1. hexagonal La2O3 in P-3m1, no. 164, aluminum-on-lanthanum substitution (Al_La), charge -1, Cs but nearly C3v symmetry, local vibrational mode: the 3rd highest of 4, mostly of atoms other than the defect's Al: r2SCAN share of the mode's kinetic energy (on an O 1.81 Å from the defect's Al) 0.33, share of the mode's kinetic energy (on an O 1.79 Å from the defect's Al, the highest in share of 3 such) 0.28, share of the mode's kinetic energy (on an O 1.79 Å from the defect's Al, the 2nd highest in share of 3 such) 0.21, share of the mode's kinetic energy (on an O 1.79 Å from the defect's Al, the 3rd highest in share of 3 such) 0.11, share of the mode's kinetic energy (on the defect's Al) 0.04
2. surface step Cu(CH3C(CH2)CH3)* → Cu* + CH3C(CH2)CH3* on the Al/Cu-terminated η2-CuAl(001) surface (axes b < c < a): harmonic transition-state theory on r²SCAN+rVV10//rev-vdW-DF2 (remark: the same calculation in rev-vdW-DF2 missed its lab check on barriers) log10 of the forward rate constant in s⁻¹ (200 °C) 1.0, log10 of the forward rate constant in s⁻¹ (300 °C) 3.1, log10 of the forward rate constant in s⁻¹ (400 °C) 4.6, log10 of the backward rate constant in s⁻¹ (300 °C, per site at unit coverages) 5.8
3. C in Fd-3m, Si on C's site next to a vacancy of C, net spin 1 μB at charge -1 and 0 μB at charge -2: HISS (remark: this method missed its lab check) transition level above valence band (-1/-2) 2.48 eV, transition level below conduction band (-1/-2) 3.54 eV
4. C2H5 adsorbed on Ir(111) precovered with 2.5 Me-amd per nm², 1.61 nm² cell, Me-amd: N,N'-dimethylacetamidinate: rev-vdW-DF2 shortest bond from adsorbate C to surface Ir 2.13 Å, longest C-H bond length within the adsorbate 1.11 Å, C-C bond length within the adsorbate 1.52 Å
5. ZrF4(-111) in the β phase, ligand transfer F* + GaCl3 → Cl* + GaFCl2, which hands Cl to a top Zr atom (originally bonded to 6 F), 1.80 nm² cell: HSE06-D3(BJ)//r²SCAN+rVV10 (remark: r2SCAN+rVV10 missed its lab check on barriers; a higher saddle may lie on the way; a lower path may exist; the barrier may be largely the molecule's release from another site) activation barrier (from the adsorbed state) 0.72 eV, transition-state energy (relative to the separated reactants) -0.41 eV, reverse barrier (from the adsorbed products) 0.11 eV, overall barrier (largest rise from any state to a later one, desorption included) 1.75 eV
6. cubic Y2O3 in Ia-3, Ni on Y's site, on the Y site with 6 O neighbours at a mean 2.28 Å, net spin 0 μB at charge +1 and 1 μB at charge 0: HSE06 mass-weighted displacement ΔQ between the charge states (+1/0) 2.81 amu^½ Å, largest displacement of an atom between the charge states (+1/0) 0.37 Å
7. rhombohedral LaAlO3, zinc-on-aluminum substitution (Zn_Al), in its lowest form at each charge: DD-r²SCAN (remark: rough, as the host's stress is far from linear; not checked against measurements) relaxation volume (charge -1, Fermi level at the valence band top) 9.3 Å³, relaxation volume (charge -1, Fermi level at the conduction band bottom) 10.6 Å³, slope of the formation energy with tensile biaxial strain in the (001) plane (charge -1, Fermi level at the valence band top) -207 meV/%, slope of the formation energy with tensile strain under uniaxial stress along [100] (charge -1, Fermi level at the valence band top) -48 meV/%
8. wurtzite GaN, fluorine–lithium complex (F_i–Li_Ga), net spin 1 μB at charge -2 and 0 μB at charge -3: DD-r²SCAN (remark: the pair isn't bound at some charges; such values missed their lab check) relaxation energy (charge -2, from the geometry of charge -3) 1.01 eV, Huang Rhys factor (charge -2, from the geometry of charge -3) 28, effective phonon energy (charge -2, along the -2/-3 configuration coordinate) 33 meV, relaxation energy (charge -3, from the geometry of charge -2) 1.07 eV, Huang Rhys factor (charge -3, from the geometry of charge -2) 26, effective phonon energy (charge -3, along the -2/-3 configuration coordinate) 37 meV
9. an O vacancy with added H and F near the interface of amorphous SiO2 on amorphous InGaZnO4, 1.6 Å into the amorphous SiO2 from interface 1: HISS (remark: one site in one model; one charge is only metastable; includes a wider rearrangement of the stack; the same calculation in HSE06 missed its lab check) transition level above valence band of amorphous InGaZnO4 (+2/0) 4.16 eV
10. GaAl3P4 in P-43m, interstitial Ar, an ordered alloy: DD-RSH-CAM (remark: the carriers may be the host's own; a lower state may be missing; this method missed its lab check) highest stable charge 2 e, lowest stable charge 0.00 e
11. subsurface B interstitial in CoSi2(110) (Co/Si termination), 1.2 B atoms/nm², most stable site 2.15 to 4.3 Å deep: rev-vdW-DF2 vibrational frequency of B in the fixed host (lowest of three modes) 401 cm⁻¹, vibrational frequency of B in the fixed host (middle of three modes) 449 cm⁻¹, vibrational frequency of B in the fixed host (highest of three modes) 664 cm⁻¹
12. Al(N(CH3)3)(ads) → Al(ads) + N(CH3)3(ads) on Pt(111): rev-vdW-DF2 (remark: this method missed its lab check) activation barrier from the adsorbed reactant 1.45 eV